First-principles data

With r2SCAN+rVV10, we obtain for the (130) surface of Pb7HfSn8Te16 [C2/m] (remark: perhaps lowered by a distortion) a surface energy of 0.40 J/m2.